Relaxed structures from a DFT study of a Si vacancy near the interface of SiO2 on relaxed Si0.5Ge0.5(001)

They can include metastable forms and reference structures, such as a clean host or a free molecule. Learned potentials proposed many of the starting structures, and made any amorphous part.

A periodic cell (Ge94H8O144Si177, charge -3, net moment 1 μB), relaxed in HSE06:
423
Lattice="11.1006 11.1006 0 -11.1006 11.1006 0 0.0499 0.6202 30.3851" pbc="T T T"
O -0.681 5.542 0.134
O -0.685 16.65 0.136
O -0.142 0.353 0.347
O -0.151 11.453 0.341
O -5.743 9.164 0.409
O 5.374 9.172 0.424
Ge 1.683 7.317 0.531
O -7.56 10.959 0.472
O 3.537 10.952 0.464
Ge -4.453 12.251 0.549
Ge 1.687 18.404 0.539
Ge 6.644 12.254 0.551
Si 4.702 4.788 0.739
Si 4.701 15.885 0.743
Si 0.962 1.469 0.812
Si -4.482 6.3 0.783
Si -1.17 10.267 0.84
Si 9.935 10.272 0.843
Si 0.961 12.56 0.809
Si -4.479 17.401 0.778
Si -1.583 4.451 0.934
Si -1.578 15.549 0.933
Si -5.26 8.304 1.731
Si 5.853 8.298 1.737
Si -8.389 11.43 1.845
Si 2.706 11.414 1.843
Si 2.86 5.736 1.914
Ge -5.474 14.025 1.942
Ge 5.617 14.02 1.947
Si 2.853 16.815 1.929
Ge 0.1 8.562 1.967
Ge 0.1 19.657 1.966
Ge -0.115 3.045 2.124
Si -2.863 11.261 2.076
Si 8.239 11.262 2.075
Ge -0.121 14.131 2.118
Si -2.899 5.651 2.353
Si -2.9 16.745 2.351
Si 1.45 4.397 3.342
Ge -6.869 7.181 3.255
Ge 4.231 7.198 3.251
Si -4.124 9.732 3.31
Si 6.99 9.731 3.314
Si -9.563 9.898 3.318
Si 1.538 9.894 3.328
Ge -6.985 12.703 3.322
Ge 4.114 12.683 3.32
Ge -1.378 7.181 3.393
Si 1.464 15.438 3.352
Ge -1.366 18.264 3.394
Ge -1.504 1.587 3.48
Ge -1.489 12.667 3.485
Si -4.158 15.258 3.57
Si 6.937 15.261 3.563
Ge 0.045 0.134 4.711
Si 2.785 3.017 4.741
Ge 5.519 5.686 4.744
Si -8.246 8.531 4.723
Si 2.86 8.53 4.734
Ge -5.56 11.185 4.656
Ge 0.035 11.21 4.735
Ge 5.53 11.164 4.659
Ge 0.039 16.786 4.748
Ge 0.057 5.761 4.771
Si -2.741 8.537 4.795
Si 8.368 8.518 4.795
Si 2.76 14.03 4.779
Ge 5.51 16.769 4.76
Si -2.771 14.01 4.946
Si -2.775 2.93 4.954
Ge 1.431 1.578 6.116
Ge -4.104 7.069 6.122
Si -6.938 9.886 6.127
Si 4.139 9.906 6.146
Si 9.73 9.893 6.141
Ge -4.099 18.166 6.136
Ge 1.468 18.21 6.112
Si -1.371 4.379 6.168
Si 4.1 4.381 6.165
Ge 1.402 7.241 6.179
Si -1.35 9.836 6.167
Ge -4.16 12.549 6.185
Ge 1.487 12.524 6.207
Ge 6.924 12.556 6.165
Si -1.345 15.405 6.192
Si 4.107 15.412 6.151
Ge 0.041 3.001 7.528
Si 2.762 5.771 7.525
Ge -5.516 8.524 7.501
Ge 5.568 8.518 7.486
Si -2.717 11.203 7.534
Si 8.351 11.213 7.539
Si -8.303 11.25 7.506
Ge 0.043 13.983 7.543
Ge 5.512 14.016 7.535
Ge -5.556 14.073 7.499
Si -2.74 16.763 7.532
Si 2.768 16.771 7.535
Ge 0.037 19.619 7.518
Si -2.726 5.728 7.557
Ge 0.268 8.886 7.721
Si 2.647 10.916 7.694
Ge -1.322 7.237 8.826
Si -4.114 4.312 8.874
Si 1.432 4.383 8.906
Ge 4.081 7.219 8.931
Si -9.652 9.886 8.905
Si -4.095 9.865 8.9
Si 6.977 9.865 8.897
Ge 4.056 12.549 8.865
Ge -6.964 12.672 8.912
Ge 9.711 12.667 8.891
Si -4.108 15.401 8.906
Si 1.432 15.382 8.908
Ge -1.398 18.198 8.911
Ge 4.154 18.202 8.879
Ge -1.309 12.525 8.978
Si 2.654 8.834 10.094
Ge 0.276 10.895 10.101
Ge -5.562 16.823 10.229
Si -2.737 2.984 10.277
Si 2.786 3.011 10.278
Ge 0.008 5.759 10.263
Si -2.753 8.523 10.285
Si 8.316 8.515 10.277
Ge -5.505 11.252 10.275
Ge 5.578 11.257 10.286
Si -2.714 14.017 10.255
Si 2.779 14.015 10.292
Ge 0.01 16.743 10.279
Ge 5.562 16.772 10.264
Si 2.803 19.607 10.284
Ge 0.037 22.357 10.293
Si -1.384 4.354 11.649
Si 4.144 4.377 11.649
Ge -4.132 7.104 11.649
Ge 1.491 7.205 11.558
Si -6.925 9.884 11.643
Si -1.396 9.933 11.598
Si 4.149 9.87 11.621
Ge 1.381 12.587 11.626
Si 4.135 15.413 11.638
Si -1.417 20.98 11.626
Ge -9.648 12.706 11.689
Ge -4.089 12.679 11.689
Ge 7.013 12.682 11.673
Si -1.406 15.384 11.675
Ge -4.147 18.199 11.667
Ge 1.438 18.155 11.654
Ge -0.041 8.501 12.943
Si -2.778 5.679 13.022
Si 2.753 5.707 13.026
Si -2.725 11.23 13.046
Si 8.374 11.244 13.046
Si -8.249 11.266 13.016
Si 2.855 11.272 13.004
Ge 5.598 14.146 13.044
Ge -5.51 14.163 13.031
Si -2.782 16.763 13.015
Ge -0.03 19.579 12.97
Ge 0.026 3.029 13.091
Ge -5.561 8.505 13.065
Ge 5.526 8.525 13.056
Ge 0.048 14.067 13.076
Si 2.779 16.728 13.071
Si 1.396 9.885 14.232
Si 1.395 20.983 14.245
Ge -1.377 7.023 14.386
Ge 4.063 7.112 14.444
Si -4.071 9.843 14.399
Si 7.029 9.841 14.394
Ge -6.839 12.691 14.409
Ge 4.254 12.681 14.414
Ge -1.394 18.107 14.397
Ge 4.063 18.199 14.45
Si 1.462 4.35 14.523
Ge -1.397 12.675 14.455
Ge 9.709 12.686 14.451
Si 1.445 15.403 14.539
Si -4.165 15.546 14.492
Si 6.942 15.547 14.485
Si 2.606 8.535 15.713
Ge 0.095 11.212 15.742
Si 2.61 19.629 15.719
Ge 0.091 22.32 15.742
Si -2.715 8.462 15.757
Ge -5.388 11.238 15.796
Ge 5.718 11.24 15.796
Si -2.784 14.13 15.787
Si 8.314 14.132 15.79
Si -2.717 19.568 15.758
Ge 0.046 5.745 15.94
Ge 5.507 5.852 15.935
Si -8.279 13.985 15.863
Si 2.827 13.973 15.882
Ge 0.053 16.841 15.943
Ge 5.515 16.944 15.939
Ge -7.362 10.27 16.847
Ge 3.744 10.262 16.846
Si -0.909 9.416 16.933
Si -9.089 11.967 16.944
Si -0.909 20.519 16.932
Si 2.013 11.954 16.953
Si 0.818 7.757 17.078
Si -3.975 12.667 17.142
Si 7.128 12.664 17.143
Si 0.815 18.859 17.08
Si -4.146 7.315 17.247
Si 6.95 7.318 17.247
Si -6.884 15.367 17.216
Si 4.217 15.367 17.223
Ge -1.279 4.157 17.3
Ge -1.285 15.26 17.3
H -0.305 3.086 17.81
H -0.304 14.194 17.808
O -2.766 12.049 18.104
O 8.345 12.058 18.106
O -3.464 6.206 18.219
O -3.463 17.313 18.218
O -4.728 8.45 18.305
O 6.377 8.457 18.306
H -7.191 9.888 18.314
H 3.926 9.883 18.312
O 3.276 5.054 18.361
Si -5.622 13.743 18.377
Si 5.482 13.741 18.38
O 3.286 16.173 18.367
O -1.308 9.867 18.48
O -1.302 20.974 18.478
O -9.289 11.874 18.611
O 1.821 11.856 18.622
O 1.033 7.649 18.738
O 1.03 18.758 18.739
O -6.79 12.663 18.792
O 4.318 12.659 18.802
Si -2.305 5.446 19.038
Si -2.306 16.551 19.037
Si -2.2 11.004 19.191
Si 8.907 11.01 19.191
O 0.872 5.179 19.517
Si -8.218 12.652 19.539
Si 2.885 12.654 19.538
O 0.878 16.29 19.519
Si 2.358 4.581 19.604
O -1.278 6.579 19.609
O 2.226 14.108 19.631
Si 2.362 15.686 19.6
O -1.278 17.681 19.612
O 2.231 3.004 19.671
Si 0.32 6.672 19.806
Si -4.555 9.083 19.779
Si 6.551 9.091 19.779
O -4.98 14.219 19.794
O 6.132 14.215 19.794
Si 0.32 17.779 19.808
O -3.509 10.305 19.851
O 7.6 10.311 19.85
O -3.009 4.755 20.339
O -5.997 9.613 20.327
O 5.111 9.627 20.327
O -1.272 11.761 20.309
O 9.836 11.763 20.311
O -3.013 15.856 20.335
Si -4.447 15.306 20.837
Si 6.658 15.301 20.84
O -4.055 7.96 20.855
O 7.048 7.968 20.856
O -5.557 16.477 20.93
O 5.545 16.469 20.934
O 2.956 5.031 21.027
O -7.935 12.101 21.02
O 3.158 12.133 21.033
O 2.96 16.11 21.032
O 3.894 7.434 21.101
O 3.888 18.52 21.103
O 0.658 7.108 21.325
O 0.657 18.217 21.326
Si 4.171 5.913 21.567
Si -6.786 8.907 21.558
Si 4.319 8.922 21.556
Si 4.171 17.001 21.57
Si -0.689 11.403 21.779
Si 10.417 11.404 21.782
O -8.081 9.729 22.035
O 3.023 9.745 22.025
O -1.155 9.883 22.023
O -10.183 11.426 22.031
O 0.913 11.429 22.031
O -1.154 20.986 22.026
Si -8.587 11.261 22.218
Si 2.51 11.274 22.22
O -4.279 14.562 22.253
O 6.825 14.556 22.255
Si -4.277 7.961 22.458
Si 6.824 7.969 22.459
O -5.688 8.722 22.757
O 5.415 8.734 22.757
Si 0.51 6.868 22.907
O -1.353 12.37 22.88
O 9.757 12.372 22.883
Si 0.51 17.973 22.909
O -4.274 6.46 23.032
O -4.275 17.567 23.03
O 4.16 5.8 23.18
O -3.107 8.704 23.234
O 7.995 8.708 23.237
O 4.16 16.893 23.184
O -0.115 5.428 23.279
O -0.117 16.533 23.275
Si -1.569 9.092 23.35
Si -1.568 20.196 23.354
O -0.528 7.906 23.548
O -0.526 19.011 23.554
O 1.922 7.043 23.658
O -8.049 11.755 23.663
O 3.047 11.757 23.668
O 1.923 18.143 23.658
Si 6.504 14.145 23.775
Si -4.598 14.151 23.773
O -5.98 13.341 23.902
O 5.119 13.341 23.907
Si -1.867 13.059 24.239
Si 9.231 13.059 24.239
O -1.339 3.453 24.25
O -3.474 13.113 24.274
O 7.624 13.098 24.271
O -1.319 14.549 24.253
Si 3.18 6.323 24.357
Si 3.179 17.422 24.359
Si -1.029 4.983 24.536
Si -3.983 5.911 24.528
Si -1.026 16.083 24.534
Si -3.985 17.015 24.525
O -2.385 5.841 24.687
O -1.528 9.977 24.661
Si -7.09 12.512 24.729
Si 4.009 12.513 24.733
O -4.605 15.521 24.653
O 6.507 15.514 24.657
O -2.388 16.931 24.683
O -1.529 21.082 24.665
O 2.746 5.059 25.244
O 2.741 16.162 25.248
O 3.925 7.398 25.296
O 3.924 18.499 25.296
O -7.99 13.59 25.511
O 3.11 13.592 25.515
O -4.607 6.964 25.594
O -1.36 12.329 25.588
O 9.743 12.335 25.59
O -4.605 18.069 25.592
O -6.423 11.525 25.839
O 4.674 11.525 25.843
O -0.234 5.136 25.922
Si -0.98 10.794 25.896
Si 10.122 10.8 25.898
O -0.232 16.246 25.92
O 0.626 10.629 26.02
O 0.627 21.734 26.02
Si 3.157 3.899 26.278
Si -5.937 7.571 26.322
Si 5.165 7.571 26.322
Si 3.155 15.001 26.281
O -5.865 9.132 26.753
O 5.233 9.13 26.756
O -6.511 15.28 26.958
O 4.587 15.284 26.96
Si -6.617 10.528 27.121
Si 4.482 10.527 27.124
O -1.651 10.215 27.246
O 9.453 10.222 27.25
O -8.211 10.295 27.286
O 2.889 10.294 27.292
Si -9.681 10.909 27.41
Si 1.416 10.906 27.41
O 2.134 3.853 27.496
Si -0.502 5.046 27.507
O 2.132 14.953 27.499
Si -0.499 16.148 27.505
O 4.948 6.686 27.654
O -9.751 12.488 27.667
O 1.347 12.485 27.665
O 4.944 17.792 27.657
O -2.005 5.547 27.846
O -2.001 16.65 27.844
O -0.308 3.514 28.04
O -0.31 14.615 28.034
Si -5.95 16.246 28.125
Si 5.146 16.25 28.128
O 0.57 6.034 28.215
O 0.573 17.133 28.218
Si 1.16 2.856 28.283
Si 1.156 13.953 28.282
O -4.4 15.816 28.263
O 6.695 15.818 28.268
O -6.109 11.13 28.548
Si -0.95 9.683 28.607
O 0.607 10.165 28.593
O 4.997 11.124 28.551
Si -0.944 20.787 28.608
O 0.613 21.269 28.595
O -0.877 19.194 28.748
O -0.884 8.09 28.751
Si -3.136 5.394 28.992
Si -3.131 16.494 28.99
Si 0.169 7.038 29.43
Si 0.17 18.138 29.43
O 4.412 4.986 29.548
O 4.405 16.094 29.551
O -3.671 6.786 29.665
H -3.703 13.388 29.681
H 7.404 13.386 29.687
O -3.666 17.885 29.662
O 1.557 2.818 29.834
O -1.773 10.307 29.834
O 9.335 10.308 29.838
O 1.552 13.915 29.832
O -2.528 4.433 30.159
Si -6.052 11.249 30.2
Si 5.049 11.248 30.203
O -2.524 15.533 30.157
H 2.756 8.926 30.356
H 2.768 20.01 30.376

A periodic cell (Ge94H8O144Si177, charge -4), relaxed in HSE06:
423
Lattice="11.1006 11.1006 0 -11.1006 11.1006 0 0.0499 0.6202 30.3851" pbc="T T T"
O -0.681 5.544 0.128
O -0.684 16.65 0.129
O -0.145 0.36 0.337
O -0.151 11.459 0.339
O -5.729 9.175 0.416
O 5.372 9.177 0.421
Ge 1.682 7.326 0.54
O -7.563 10.958 0.466
O 3.537 10.96 0.463
Ge 1.686 18.425 0.528
Ge -4.454 12.26 0.554
Ge 6.644 12.263 0.55
Si 4.7 4.796 0.744
Si 4.705 15.894 0.744
Si 0.96 1.472 0.81
Si -4.478 6.308 0.788
Si -1.17 10.276 0.846
Si 9.931 10.281 0.84
Si 0.963 12.563 0.814
Si -4.48 17.409 0.779
Si -1.582 4.458 0.937
Si -1.577 15.552 0.934
Si -5.248 8.314 1.74
Si 5.851 8.305 1.739
Si -8.39 11.433 1.842
Si 2.708 11.418 1.849
Si 2.86 5.744 1.921
Ge -5.476 14.033 1.946
Ge 5.616 14.027 1.949
Si 2.856 16.841 1.914
Ge 0.099 8.572 1.977
Ge 0.094 19.666 1.963
Ge -0.113 3.048 2.123
Si -2.863 11.27 2.081
Si 8.236 11.268 2.074
Ge -0.118 14.138 2.119
Si -2.901 16.749 2.35
Si -2.893 5.661 2.357
Si 1.451 4.399 3.345
Ge -6.864 7.194 3.253
Ge 4.228 7.211 3.26
Si -4.105 9.734 3.326
Si 6.981 9.744 3.314
Si -9.566 9.904 3.317
Si 1.539 9.902 3.338
Ge -6.984 12.7 3.321
Ge 4.113 12.693 3.323
Si 1.465 15.472 3.33
Ge -1.372 7.187 3.407
Ge -1.376 18.277 3.394
Ge -1.505 1.592 3.479
Ge -1.484 12.67 3.491
Si -4.159 15.265 3.574
Si 6.94 15.269 3.563
Ge 0.041 0.136 4.712
Si 2.785 3.013 4.74
Ge 5.514 5.691 4.749
Si -8.245 8.54 4.722
Ge -5.553 11.188 4.657
Ge 5.514 11.161 4.672
Ge 0.034 16.801 4.741
Ge -5.579 5.687 4.761
Ge 0.065 5.762 4.78
Si 2.858 8.543 4.752
Si 8.352 8.526 4.795
Si -2.707 8.559 4.825
Ge 0.045 11.224 4.751
Si 2.761 14.078 4.75
Si -2.77 14.017 4.947
Si -2.776 2.932 4.955
Ge 1.429 1.577 6.118
Ge -4.085 7.078 6.127
Ge 6.974 7.088 6.146
Si -6.933 9.889 6.127
Si 9.72 9.897 6.141
Si 4.115 15.431 6.145
Ge 1.466 18.219 6.11
Si -1.371 4.378 6.17
Si 4.102 4.373 6.167
Ge 1.406 7.239 6.195
Si -1.293 9.83 6.218
Si 4.092 9.952 6.175
Ge -4.149 12.545 6.188
Ge 1.501 12.591 6.171
Ge 6.915 12.563 6.163
Si -1.355 15.429 6.189
Ge 0.037 2.996 7.532
Si 2.766 5.757 7.528
Ge -5.507 8.529 7.501
Ge 5.522 8.535 7.497
Si -2.697 11.208 7.539
Si 8.337 11.213 7.54
Si -8.302 11.25 7.506
Ge 0.033 14.007 7.529
Ge 5.508 14.026 7.538
Ge -5.549 14.069 7.499
Si -2.756 16.779 7.529
Si 2.769 16.781 7.532
Ge 0.03 19.624 7.516
Si -2.726 5.718 7.568
Si 2.559 10.99 7.692
Ge 0.339 8.871 7.812
Ge -1.316 7.218 8.815
Ge 4.039 12.562 8.837
Si 1.427 4.375 8.911
Si -9.654 9.886 8.904
Si -4.079 9.865 8.899
Si 6.957 9.865 8.897
Ge -6.959 12.669 8.913
Ge 9.702 12.662 8.891
Si -4.111 15.406 8.909
Si 1.43 15.391 8.902
Si 6.984 15.41 8.87
Ge -1.406 18.204 8.91
Ge 4.158 18.207 8.877
Ge 4.064 7.205 8.955
Ge -1.307 12.55 8.983
Ge 0.333 10.916 10.013
Si 2.561 8.757 10.087
Si -2.716 14.03 10.245
Ge -5.566 16.817 10.225
Si 2.786 3.004 10.28
Ge -0.006 5.737 10.275
Si -2.735 8.515 10.278
Si 8.303 8.516 10.275
Ge -5.497 11.248 10.272
Ge 5.532 11.24 10.274
Si 2.782 14.025 10.286
Si 8.346 14.069 10.28
Ge 0.006 16.749 10.274
Ge 5.567 16.777 10.263
Si 2.804 19.61 10.284
Ge 0.031 22.354 10.293
Si -1.347 9.938 11.548
Ge -4.123 7.108 11.646
Ge 1.503 7.14 11.592
Si 4.098 9.82 11.585
Si -6.92 9.884 11.642
Ge 1.378 12.59 11.607
Si 4.135 15.418 11.632
Si -1.425 20.977 11.625
Si -1.395 4.332 11.652
Ge -9.649 12.699 11.69
Ge -4.073 12.673 11.683
Ge 6.985 12.658 11.663
Si -1.406 15.388 11.672
Si -6.952 15.464 11.654
Ge -4.156 18.196 11.667
Ge 1.436 18.157 11.652
Ge -0.033 8.487 12.924
Si -2.781 5.672 13.021
Ge 5.51 8.53 13.044
Si -2.697 11.211 13.017
Si 8.36 11.236 13.045
Si -8.248 11.261 13.018
Si 2.846 11.256 12.978
Ge -5.502 14.148 13.028
Ge 5.591 14.14 13.039
Si -2.783 16.765 13.013
Ge -0.033 19.578 12.969
Ge 0.022 3.016 13.097
Si 2.752 5.663 13.055
Ge -5.557 8.502 13.063
Ge 0.054 14.067 13.067
Si 2.779 16.728 13.067
Si 1.393 9.876 14.221
Si 1.395 20.979 14.247
Ge -1.378 7.023 14.378
Ge 4.062 7.101 14.44
Si -4.059 9.843 14.384
Si 7.021 9.829 14.393
Ge -6.838 12.686 14.412
Ge -1.392 12.669 14.441
Ge 4.245 12.665 14.396
Ge -1.395 18.105 14.398
Ge 4.064 18.196 14.446
Si 1.461 4.321 14.544
Ge 9.703 12.674 14.451
Si 1.443 15.401 14.534
Si -4.163 15.54 14.489
Si 6.937 15.539 14.482
Si 2.604 8.528 15.706
Ge 0.095 11.206 15.732
Si 2.609 19.622 15.718
Ge 0.091 22.313 15.748
Si -2.716 8.458 15.753
Ge -5.381 11.229 15.789
Ge 5.713 11.236 15.79
Si -2.782 14.121 15.779
Si 8.31 14.125 15.788
Si -2.718 19.565 15.762
Ge 0.044 5.741 15.935
Ge 5.507 5.845 15.934
Si -8.28 13.966 15.881
Si 2.825 13.964 15.869
Ge 0.056 16.839 15.941
Ge 5.513 16.939 15.937
Ge -7.355 10.255 16.846
Ge 3.741 10.257 16.842
Si -0.908 9.412 16.926
Si 2.011 11.949 16.946
Si -0.909 20.512 16.936
Si -9.084 11.948 16.956
Si 0.817 7.753 17.073
Si -3.973 12.662 17.137
Si 7.125 12.656 17.14
Si 0.816 18.853 17.082
Si -4.147 7.314 17.244
Si 6.95 7.31 17.248
Si -6.882 15.361 17.218
Si 4.213 15.358 17.214
Ge -1.283 4.155 17.295
Ge -1.285 15.255 17.293
H -0.309 3.087 17.814
H -0.305 14.192 17.812
O -2.765 12.05 18.107
O 8.339 12.051 18.11
O -3.464 6.21 18.223
O -3.466 17.309 18.227
O -4.727 8.449 18.309
O 6.376 8.45 18.31
H -7.182 9.868 18.311
H 3.92 9.877 18.309
O 3.283 5.054 18.368
Si -5.617 13.737 18.377
Si 5.48 13.737 18.374
O 3.281 16.154 18.366
O -1.305 9.864 18.477
O -1.299 20.97 18.484
O -9.28 11.854 18.626
O 1.817 11.859 18.618
O 1.033 7.646 18.736
O 1.035 18.751 18.743
O -6.781 12.655 18.803
O 4.316 12.658 18.803
Si -2.304 5.443 19.034
Si -2.303 16.544 19.035
Si -2.195 11.002 19.186
Si 8.906 11.006 19.192
O 0.877 5.177 19.526
Si -8.212 12.647 19.543
Si 2.883 12.647 19.538
O 0.876 16.281 19.525
Si 2.362 4.576 19.605
O -1.277 6.573 19.613
Si 2.36 15.677 19.603
O -1.277 17.675 19.613
O 2.231 2.998 19.664
O 2.227 14.1 19.662
Si 0.321 6.67 19.804
Si -4.55 9.084 19.78
Si 6.552 9.085 19.78
O -4.973 14.213 19.795
O 6.124 14.217 19.791
Si 0.321 17.772 19.808
O -3.502 10.304 19.853
O 7.601 10.304 19.857
O -3.01 4.752 20.337
O -5.99 9.618 20.332
O 5.112 9.619 20.334
O -1.266 11.757 20.307
O 9.834 11.763 20.312
O -3.006 15.85 20.337
Si -4.44 15.299 20.836
Si 6.656 15.301 20.834
O -4.051 7.963 20.86
O 7.05 7.961 20.859
O -5.551 16.471 20.933
O 5.547 16.473 20.934
O 2.962 5.018 21.033
O -7.932 12.111 21.031
O 3.16 12.109 21.027
O 2.96 16.119 21.031
O 3.896 7.424 21.105
O 3.893 18.526 21.107
O 0.657 7.113 21.323
O 0.656 18.214 21.327
Si 4.176 5.904 21.568
Si -6.78 8.912 21.561
Si 4.322 8.912 21.561
Si 4.173 17.004 21.569
Si -0.687 11.4 21.778
Si 10.417 11.404 21.781
O -8.076 9.732 22.038
O 3.026 9.732 22.038
O -1.163 9.884 22.024
O -10.183 11.422 22.033
O 0.914 11.416 22.035
O -1.157 20.988 22.027
Si -8.585 11.264 22.223
Si 2.512 11.263 22.221
O -4.273 14.557 22.254
O 6.822 14.557 22.252
Si -4.275 7.961 22.46
Si 6.827 7.96 22.46
O -5.682 8.727 22.762
O 5.418 8.724 22.762
Si 0.512 6.872 22.905
O -1.346 12.372 22.878
O 9.762 12.376 22.883
Si 0.51 17.973 22.909
O -4.278 6.459 23.032
O -4.272 17.558 23.032
O 4.166 5.794 23.182
O -3.103 8.693 23.244
O 7.998 8.697 23.239
O 4.16 16.893 23.183
O -0.119 5.434 23.276
O -0.119 16.534 23.278
Si -1.567 9.093 23.355
Si -1.568 20.195 23.355
O -0.517 7.914 23.554
O -0.52 19.014 23.556
O 1.927 7.038 23.653
O -8.051 11.755 23.669
O 3.047 11.757 23.667
O 1.924 18.141 23.658
Si -4.594 14.146 23.773
Si 6.504 14.146 23.771
O -5.979 13.341 23.902
O 5.123 13.336 23.903
Si -1.866 13.059 24.236
Si 9.237 13.062 24.24
O -1.333 14.553 24.246
O -1.325 3.454 24.257
O -3.474 13.101 24.272
O 7.63 13.106 24.269
Si 3.182 6.321 24.356
Si 3.181 17.423 24.358
Si -1.027 4.988 24.537
Si -3.986 5.911 24.528
Si -1.027 16.084 24.537
Si -3.983 17.011 24.529
O -2.389 5.837 24.685
O -1.531 9.983 24.663
Si -7.087 12.513 24.731
Si 4.01 12.513 24.731
O -4.595 15.514 24.656
O 6.502 15.514 24.654
O -2.386 16.938 24.691
O -1.534 21.085 24.663
O 2.745 5.058 25.243
O 3.923 7.398 25.295
O 2.746 16.165 25.251
O 3.925 18.504 25.291
O -7.986 13.591 25.515
O 3.115 13.595 25.511
O -4.608 6.965 25.593
O -1.352 12.335 25.585
O 9.743 12.336 25.59
O -4.608 18.066 25.593
O -6.417 11.527 25.84
O 4.675 11.525 25.842
O -0.233 5.151 25.922
Si -0.978 10.798 25.898
Si 10.12 10.8 25.897
O -0.231 16.236 25.921
O 0.628 10.629 26.018
O 0.625 21.733 26.015
Si 3.158 3.9 26.279
Si -5.938 7.574 26.321
Si 5.162 7.572 26.322
Si 3.159 15.002 26.282
O -5.867 9.134 26.752
O 5.233 9.132 26.752
O -6.51 15.284 26.959
O 4.591 15.284 26.961
Si -6.616 10.532 27.123
Si 4.483 10.529 27.126
O -1.648 10.224 27.248
O 9.451 10.223 27.247
O -8.211 10.305 27.282
O 2.889 10.297 27.29
Si -9.684 10.914 27.406
Si 1.417 10.91 27.41
O 2.133 3.856 27.495
Si -0.5 5.058 27.508
O 2.135 14.954 27.498
Si -0.498 16.15 27.508
O 4.943 6.69 27.654
O -9.761 12.493 27.658
O 1.345 12.491 27.656
O 4.939 17.793 27.652
O -2.002 5.558 27.845
O -2.001 16.651 27.842
O -0.309 3.524 28.035
O -0.306 14.619 28.04
Si -5.95 16.25 28.128
Si 5.15 16.253 28.129
O 0.574 6.045 28.213
O 0.573 17.142 28.212
Si 1.156 2.86 28.281
Si 1.16 13.955 28.285
O -4.4 15.822 28.259
O 6.701 15.83 28.261
O -6.107 11.131 28.549
Si -0.949 9.691 28.611
O 0.609 10.173 28.593
O 4.997 11.127 28.55
Si -0.947 20.79 28.607
O 0.611 21.272 28.588
O -0.88 8.097 28.749
O -0.88 19.197 28.744
Si -3.133 5.405 28.995
Si -3.132 16.499 28.991
Si 0.174 7.046 29.433
Si 0.17 18.144 29.429
O 4.412 4.989 29.549
O 4.411 16.097 29.55
O -3.67 6.796 29.665
H -3.705 13.393 29.682
H 7.402 13.389 29.681
O -3.668 17.89 29.66
O 1.556 2.819 29.829
O -1.772 10.315 29.836
O 9.333 10.315 29.834
O 1.56 13.911 29.832
O -2.528 4.442 30.159
Si -6.049 11.256 30.204
Si 5.049 11.254 30.206
O -2.525 15.537 30.156
H 2.749 20.041 30.348
H 2.754 8.931 30.356
